Calculated properties

Formula	System	Method	Remark	Result
substitutional C on an O site with added H near the amorphous HfO$_{2}$/amorphous InGa$_{3}$Zn$_{2}$O$_{8}$ interface	0.1 Å from interface 1 on the amorphous HfO$_{2}$ side	r²SCAN	one site in one model; one charge is only metastable; includes a wider rearrangement of the stack; its depth differs with its charge; the same calculation in HSE06 missed its lab check	transition level above valence band of amorphous InGa3Zn2O8 (+5/+4) 3.31 eV; transition level above valence band of amorphous InGa3Zn2O8 (+1/0) 3.43 eV; transition level above valence band of amorphous InGa3Zn2O8 (+1/-1) 2.78 eV
O-site C near the a-Al$_{2}$O$_{3}$/a-InGa$_{3}$Zn$_{2}$O$_{8}$ interface	1.0 Å from interface 1 on the amorphous InGa$_{3}$Zn$_{2}$O$_{8}$ side	HSE	one site in one model; a metastable level; the glass itself may hold the carrier; a nearby site is lower; a lower state of another sort isn't counted; includes a wider rearrangement of the stack; an unsure charge correction; this method missed its lab check	transition level above valence band of amorphous InGa3Zn2O8 (+4/+3) 2.64 eV